Calculated properties

Calculations on Na$_2$CeMgSe$_4$ [P2/m] with r2SCAN+rVV10 yield a nearest-neighbour Mg–Se distance of 2.79 angstrom, a nearest-neighbour Ce–Se distance of 2.81 angstrom and a nearest-neighbour Na–Se distance of 2.97 angstrom.
Calculations on ZnTi9S16 [Pc] with DFT-r2SCAN yield a nearest-neighbour Zn–S distance of 2.29 angstrom and a nearest-neighbour Ti–S distance of 2.36 angstrom.
Calculations on VCoPt [Cmcm] with DFT-r2SCAN yield a nearest-neighbour V–Co distance of 2.48 angstrom and a nearest-neighbour Co–Pt distance of 2.61 angstrom.
With r2SCAN+rVV10, we obtain for intermetallic Ba3AlBi3 [Cmce, orthorhombic] a nearest-neighbour Al–Bi distance of 2.80 angstrom, a nearest-neighbour Ba–Al distance of 3.45 angstrom and a nearest-neighbour Ba–Bi distance of 3.55 angstrom.
Calculations on Sr2Ni3CuSi2 [P3m1] with DFT-r2SCAN yield a nearest-neighbour Ni–Si distance of 2.34 angstrom, a nearest-neighbour Cu–Si distance of 2.38 angstrom and a nearest-neighbour Sr–Ni distance of 2.92 angstrom.
Calculations on C$_4$H$_{12}$Cl$_4$S$_2$Sn [P2$_1$/c] with r2SCAN+rVV10 yield a nearest-neighbour C–H distance of 1.09 angstrom, a nearest-neighbour C–S distance of 1.80 angstrom and a nearest-neighbour Sn–Cl distance of 2.43 angstrom.
Calculations on YCu$_7$O$_{12}$ [Im-3] with DFT-r2SCAN yield a nearest-neighbour Cu–O distance of 1.85 angstrom and a nearest-neighbour Y–O distance of 2.54 angstrom.
Calculations on CrBr$_2$F$_2$ [Cmmm] with r2SCAN+U+rVV10 yield a nearest-neighbour Cr–F distance of 1.92 angstrom and a nearest-neighbour Cr–Br distance of 2.50 angstrom.
Calculations on K$_2$PaPuSe$_4$ [P2/m] with r2SCAN+rVV10 yield a nearest-neighbour Pa–Se distance of 2.90 angstrom, a nearest-neighbour Pu–Se distance of 2.97 angstrom and a nearest-neighbour K–Se distance of 3.25 angstrom.
Calculations on BaCaAs$_2$O$_7$ [P-1] with DFT-r2SCAN yield a nearest-neighbour As–O distance of 1.66 angstrom, a nearest-neighbour Ca–O distance of 2.28 angstrom and a nearest-neighbour Ba–O distance of 2.64 angstrom.
Calculations on Gd(IO$_3$)$_3$ [P2$_1$/c] with DFT-r2SCAN yield a nearest-neighbour I–O distance of 1.81 angstrom and a nearest-neighbour Gd–O distance of 2.34 angstrom.
Calculations on In$_6$Bi [R-3] with DFT-r2SCAN yield a d$_{NN}$(Bi–Bi) of 3.16 angstrom and a d$_{NN}$(In–In) of 3.16 angstrom.
Calculations on TbNi4P2 (terbium nickel phosphide) [P42/mnm, tetragonal] with DFT-r2SCAN yield a nearest-neighbour Ni–P distance of 2.29 angstrom and a nearest-neighbour Tb–P distance of 2.79 angstrom.
Calculations on CuMo6Te6 [C2/m] with r2SCAN+rVV10 yield a nearest-neighbour Cu–Te distance of 2.63 angstrom, a d$_{NN}$(Mo–Mo) of 2.63 angstrom and a nearest-neighbour Mo–Te distance of 2.80 angstrom.
With DFT-r2SCAN, we obtain for ScFe$_4$Ge$_6$ [Fmm2] a nearest-neighbour Fe–Ge distance of 2.27 angstrom and a nearest-neighbour Sc–Ge distance of 2.92 angstrom.
With DFT-r2SCAN, we obtain for Sc$_2$HfRu$_2$ [Cmmm] a nearest-neighbour Sc–Ru distance of 2.74 angstrom and a nearest-neighbour Hf–Ru distance of 2.78 angstrom.